DFT results

| formula | system | theory | remark | result |
|---|---|---|---|---|
| clean Ru(0001) surface | reaction [C5H6O2]H* + Ru(EtCp)(dmpd) → [C5H6O2]Ru(EtCp)* + Hdmpd (Ru(EtCp)(dmpd) = (2,4-dimethylpentadienyl)(ethylcyclopentadienyl)ruthenium) at a full inhibitor layer of acetylacetone (enol) (bound by Hacac → C5H7O2* + ½ H2; 2.5 per nm²), in-plane cell area 1.57 nm² | rev-vdW-DF2//r2SCAN+rVV10 | not checked against measurements | reaction energy with the products still adsorbed, referenced to the separated reactants 0.09 eV; overall energy change of reaction from isolated reactants to isolated products 0.85 eV |
| CH$_{2}$C* + O* -> CHC* + OH* on Mo (111) | - | rev-vdW-DF2 | not checked against measurements | Δ$_{r}$E for separately adsorbed species -0.05 eV |